DFT results

HSE06 gives a Ti–Zn defect pair (Ti_Al–Zn_Al) in wurtzite AlN (charge -1, spin 1/2, about Cs symmetry, nucleus: Al with 4 N at 1.85 to 1.90 Å, 3.19 Å from the atom with the most spin, mean of 2 alike) (remark: the sign means little, as η is near 1) a ²⁷Al CQ of 2.26 MHz and an asymmetry of the EFG tensor of 0.94.

DD-PBE0 on HSE06 geometries predicts that an interstitial Ru atom in alpha-Al2O3 (charge +1, spin 1/2, about Ci symmetry, nucleus: Al with 6 O at 1.82 to 1.99 Å, 3.73 Å from the atom with the most spin, mean of 2 alike) has a ²⁷Al CQ of -5.63 MHz and an atomic spin population (Voronoi partitioning) of 0.003 electrons.